DFT results

| crystal | case | method | remark | result |
|---|---|---|---|---|
| tetragonal α-cristobalite SiO<sub>2</sub>(101) with 4.9 singly hydroxylated Si per nm² | one impact of a neutral 50 eV Ar atom, incident along the normal, aimed at a point 0.1 Å from the highest Si atom, on a line that passes 0.87 Å from O at the top and 1.68 Å from H 0.1 Å above the top, slab at 0 K | RPBE on r2SCAN geometries | not checked against measurements; a longer run might end differently; one trajectory, not a mean | lasting energy change (of the relaxed slab and whatever left it, at rest, over the untouched slab and the free projectile) 7.53 eV |
| Cl-passivated 2×1 Si(100) surface with each dimer atom capped by a single Cl | one impact of a neutral 25 eV Kr atom, perpendicular incidence, target point 0.1 Å from the highest Si, line 0.75 Å from Cl lying 1.9 Å above the top and 0.10 Å from Si lying at the top, substrate at 0 K | r2SCAN+rVV10 on r2SCAN geometries | not checked against measurements; one trajectory, not a mean | lasting energy change (of the relaxed slab and whatever left it, at rest, over the untouched slab and the free projectile) 5.03 eV |
| bare m-HfO<sub>2</sub>(-111) surface | one impact of a neutral 50 eV Ar atom, incident at 75° from the normal, on a line that passes 0.52 Å from O at the top and 1.84 Å from Hf 0.9 Å below the top, slab at 0 K | r2SCAN+rVV10 on r2SCAN geometries | not checked against measurements; one trajectory, not a mean; too near zero to tell its sign | lasting energy change (of the relaxed slab and whatever left it, at rest, over the untouched slab and the free projectile) -0.01 eV |
| GaN(0001) with θ(Cl) = 3/4 ML, 1 ML being one per top Ga | one impact of a neutral 15 eV Ar atom, perpendicular impact 0.1 Å from the topmost atom (Cl), trajectory 0.13 Å from Cl at +2.1 Å relative to the top and 0.40 Å from Ga at the top, substrate T = 0 K | PBEsol on r2SCAN geometries | not checked against measurements; one trajectory, not a mean; too near zero to tell its sign | lasting energy change (of the relaxed slab and whatever left it, at rest, over the untouched slab and the free projectile) 0.02 eV |
| O/Mo(110) (2×1), θ = 0.5 ML, threefold-hollow adsorption | one impact of a neutral 50 eV Ar atom, incident at 75° from the normal, on a line that passes 1.74 Å from O 1.1 Å above the top and 1.92 Å from O 1.1 Å above the top, slab at 0 K | r2SCAN+rVV10 on r2SCAN geometries | not checked against measurements; one trajectory, not a mean | lasting energy change (of the relaxed slab and whatever left it, at rest, over the untouched slab and the free projectile) 0.43 eV |
| restructured model of amorphous Si<sub>3</sub>N<sub>4</sub> containing NH<sub>2</sub> and NH | one impact of a neutral 5 eV O atom, perpendicular impact, aimed 1.12 Å laterally from a N atom lying 4.2 Å beneath the top and 0.41 Å from a Si atom 5.2 Å beneath the top, 0 K slab | r2SCAN+rVV10 on r2SCAN geometries | not checked against measurements; one trajectory, not a mean; a learned potential made the glass | lasting energy change (of the relaxed slab holding the O and whatever left it, at rest, over the untouched slab and the free projectile) -1.56 eV |
| unterminated amorphous Al<sub>2</sub>O<sub>3</sub> | one impact of a neutral 35 eV Ar atom, at normal incidence, aim 0.1 Å from the highest Al, passing 0.10 Å from Al 0.5 Å beneath the top and 1.69 Å from O at the top, slab at T = 0 K | PBEsol on r2SCAN geometries | not checked against measurements; one trajectory, not a mean; a learned potential made the glass | lasting energy change (of the relaxed slab and whatever left it, at rest, over the untouched slab and the free projectile) 0.21 eV |
| Si<sub>0.5</sub>Ge<sub>0.5</sub>(100)-(2×1):Cl surface with one Cl bonded to each dimer atom | one impact of a neutral 25 eV Xe atom, normal incidence, b(Cl) = 0.53 Å and b(Ge) = 1.22 Å, with Cl 2.0 Å above the top and Ge at it, T<sub>s</sub> = 0 K | RPBE on r2SCAN geometries | not checked against measurements; a longer run might end differently; the slab is thin for this impact; one trajectory, not a mean | lasting energy change (of the relaxed slab and whatever left it, at rest, over the untouched slab and the free projectile) 4.39 eV |